rhombohedral AlBN2 in #160, (11-20) face, 8.5 Å film; HSE06@PBE; theoretical bandgap energy: 3.77 eV
GeS2O6 in P21/c; r2SCAN meta-GGA; unit-cell parameter a: 4.907 Å; length of lattice vector b: 6.642 Å; lattice parameter c: 8.663 Å; crystallographic density D_x: 3.298 g/cc; mean nearest-neighbour (NN) spacing: 1.586 Å; β (conventional cell): 123.9 degrees
cubic SrPbTiSnO6 in #216; revPBE; theoretical bandgap energy: 2.57 eV
GaAl2NAs2 in Imm2, neutral Al-on-Ga antisite, 30-atom cell; DFT (PBE); average outward breathing displacement of the defect's nearest neighbours: -0.113 Å; maximum atomic displacement in the host lattice: 0.128 Å
tetragonal MnAu4 in #87, (110) face, 4.6 Å film; DFT (PBEsol); theoretical bandgap energy: 0.00 eV
tetragonal MgHg2Te3 in #119, (100) face, 4.6 Å film; r2SCAN meta-GGA; E_vac − E_CBM: 3.74 eV
InGaS3 in Cm, (010) surface, 7.7 Å film; r2SCAN meta-GGA (remark: doubtful: it includes the strain energy of another functional's geometry); surface formation energy: 0.35 J m-2
orthorhombic ordered In0.6Ga0.4P0.2As0.8 in #44; DFT (PBE); volume per atom: 26.6 Å3/atom
orthorhombic FeOCl in #59; rev-vdW-DF2; density of electronic states g(E) within roughly 0.2 eV on either side of the Fermi level: 1.064 states/eV per atom; spin polarization P close to the Fermi level: -45.43 %; maximum atom-resolved spin moment: 3.322 μ_B
tetragonal InBi in #129; WC; density of electronic states g(E) within roughly 0.2 eV on either side of the Fermi level: 0.270 states/eV per atom
lautite (CuAsS), (001) face, 10.7 Å film; DFT (PBEsol); work function Φ: 4.87 eV
monoclinic InSb3Se2Te4 in #6, 2D slab, 1 layer; PBE+D3(BJ); E_form: -0.12 eV atom⁻¹
Na4ZrCO6 in C2; DFT (PBE); unit-cell parameter a: 11.17 Å; length of lattice vector b: 6.027 Å; lattice parameter c: 6.313 Å; crystallographic density D_x: 2.721 g/cc; mean nearest-neighbour (NN) spacing: 1.832 Å; β (conventional cell): 123.2 degrees
Ge3Si7 in P1; DFT (PBEsol); theoretical largest E_g near the Fermi energy: 0.439 eV; theoretical HOMO-LUMO gap: 0.439 eV; vs experiment: Si0.7Ge0.3 (alloy, amorphous): optical gap 1.55 eV (film, hydrogenated (a-Si1-xGex:H), glow discharge)
Mg3Sn, film, in (0001) orientation,, about 13 Å thick, with Cd for the outermost Mg; DFT (PBEsol); work function Φ: 3.99 eV
rhombohedral MgInAlO4 in #160, zinc dopant on a magnesium site, 1 in 4; DFT (PBE); unit-cell parameter a: 3.310 Å; lattice parameter c: 25.55 Å; doped-site bond distance d_avg, averaged over the 4 nearest neighbours: 1.998 Å; ΔV/V (per-atom volumes): 0.244 %
rhombohedral ordered AlP0.6As0.4 in #160; DFT (PBEsol); theoretical bandgap energy: 1.22 eV
rhombohedral CoNiSi4 in #166; DFT (PBE); unit-cell parameter a: 3.805 Å; lattice parameter c: 18.65 Å; crystallographic density D_x: 4.899 g/cc; mean nearest-neighbour (NN) spacing: 2.311 Å; closest atom–atom distance: 2.296 Å
wurtzite AlAs in P63mc, (11-20) surface, 6.0 Å film; r2SCAN meta-GGA; ionization potential: 5.69 eV; vs experiment: AlAs (F-43m): ionisation energy 6 eV
WMoO6 in Amm2, sheet, 2 layers; DFT (PBE) (remark: doubtful); work function Φ: 8.01 eV
EuGe2-type BaSi2, (11-20) face, 4.1 Å film; DFT-LDA (remark: doubtful: it includes the strain energy of another functional's geometry); surface formation energy: 0.82 J m-2
MoC in P63/mmc, Sn substituting for Mo, 1 in 18; DFT (PBE); density of electronic states g(E) within roughly 0.4 eV on either side of the Fermi level: 0.356 states/eV per atom
CdZnS2, (11-20) film, about 8 Å thick (on the ordered crystal's own axes), with O for the outermost S; DFT (PBEsol); E_vac − E_CBM: 4.12 eV
Ta2S5 in Pmmn, (010) surface, 22.5 Å film; DFT (PBEsol); surface formation energy: 0.58 J m-2